Simulation summary

Within ωB97X-D3(BJ), gaseous Si(vinyl)Cl3⁺ (doublet, cation of: trichloro(vinyl)silane) is found to have a lowest Hirshfeld spin population on one Cl atom of 0.00 and a highest Hirshfeld spin population on one Cl atom of 0.14.

Within ωB97X-D3(BJ), gaseous B(CH2SiMe3)Cl2⁺ (doublet, cation of: dichloro(trimethylsilylmethyl)borane) is found to have a lowest Hirshfeld spin population on one Cl atom of 0.00 and a highest Hirshfeld spin population on one Cl atom of 0.01.

Within ωB97X-D3(BJ), gaseous Ge(CH2tBu)Cl3⁻ (doublet, anion of: trichloro(neopentyl)germane) is found to have a lowest Hirshfeld spin population on one Cl atom of 0.05 and a highest Hirshfeld spin population on one Cl atom of 0.19.

gaseous BCpCl2⁻ (doublet, anion of: dichloro(cyclopentadienyl)borane) was studied in ωB97X-D3(BJ), where its lowest Hirshfeld spin population on one Cl atom equals 0.02 and its highest Hirshfeld spin population on one Cl atom equals 0.03.

Within ωB97X-D3(BJ), gaseous MoHCl4 (name: tetrachlorohydridomolybdenum) is found to have a lowest Hirshfeld spin population on one Cl atom of 0.06 and a highest Hirshfeld spin population on one Cl atom of 0.07.

Within ωB97X-D3(BJ), gaseous SiFCl3⁻ (doublet, anion of: trichlorofluorosilane) is found to have a lowest Hirshfeld spin population on one Cl atom of 0.06 and a highest Hirshfeld spin population on one Cl atom of 0.19.

gaseous MoFCl4 (name: tetrachlorofluoromolybdenum) was studied in ωB97X-D3(BJ), where its lowest Hirshfeld spin population on one Cl atom equals 0.04 and its highest Hirshfeld spin population on one Cl atom equals 0.08.

gaseous RuOCl3 (name: trichlorooxoruthenium) was studied in ωB97X-D3(BJ), where its lowest Hirshfeld spin population on one Cl atom equals 0.03 and its highest Hirshfeld spin population on one Cl atom equals 0.08.

gaseous [(LiCl)2]⁻ (doublet, rearranged, anion of: lithium chloride dimer) was studied in ωB97X-D3(BJ) (remark: the ion is at best metastable), where its lowest Hirshfeld spin population on one Cl atom equals 0.00 and its highest Hirshfeld spin population on one Cl atom equals 0.02.

Within ωB97X-D3(BJ), gaseous Sn(CH2Ph)Cl3⁺ (doublet, cation of: (benzyl)trichlorotin) is found to have a lowest Hirshfeld spin population on one Cl atom of 0.01 and a highest Hirshfeld spin population on one Cl atom of 0.03.

Within ωB97X-D3(BJ), gaseous [(InCl3)2]⁻ (doublet, anion of: indium trichloride dimer) is found to have a lowest Hirshfeld spin population on one Cl atom of 0.00 and a highest Hirshfeld spin population on one Cl atom of 0.14.

Within ωB97X-D3(BJ), gaseous TiPhCl3⁻ (doublet, anion of: trichloro(phenyl)titanium) is found to have a lowest Hirshfeld spin population on one Cl atom of 0.01 and a highest Hirshfeld spin population on one Cl atom of 0.03.

Within ωB97X-D3(BJ), gaseous MoH2Cl3⁻ (triplet, anion of: trichlorodihydridomolybdenum) is found to have a lowest Hirshfeld spin population on one Cl atom of 0.08 and a highest Hirshfeld spin population on one Cl atom of 0.10.

Within ωB97X-D3(BJ), gaseous NbF2Cl3⁻ (doublet, anion of: trichlorodifluoroniobium) is found to have a lowest Hirshfeld spin population on one Cl atom of 0.06 and a highest Hirshfeld spin population on one Cl atom of 0.07.

gaseous Si(nBu)Cl3⁻ (doublet, anion of: butyltrichlorosilane) was studied in ωB97X-D3(BJ), where its lowest Hirshfeld spin population on one Cl atom equals 0.05 and its highest Hirshfeld spin population on one Cl atom equals 0.17.

Within ωB97X-D3(BJ), gaseous SbHCl2⁺ (doublet, rearranged, cation of: dichlorohydridoantimony) is found to have a lowest Hirshfeld spin population on one Cl atom of 0.03 and a highest Hirshfeld spin population on one Cl atom of 0.10.

Within ωB97X-D3(BJ), gaseous Si(CH2Ph)Cl3⁻ (doublet, anion of: (benzyl)trichlorosilane) is found to have a lowest Hirshfeld spin population on one Cl atom of 0.05 and a highest Hirshfeld spin population on one Cl atom of 0.18.

Within ωB97X-D3(BJ), gaseous Ge(CH2Ph)Cl3⁺ (doublet, cation of: (benzyl)trichlorogermane) is found to have a lowest Hirshfeld spin population on one Cl atom of 0.01 and a highest Hirshfeld spin population on one Cl atom of 0.02.

gaseous TaHCl4⁺ (doublet, cation of: tetrachlorohydridotantalum) was studied in ωB97X-D3(BJ), where its lowest Hirshfeld spin population on one Cl atom equals 0.02 and its highest Hirshfeld spin population on one Cl atom equals 0.06.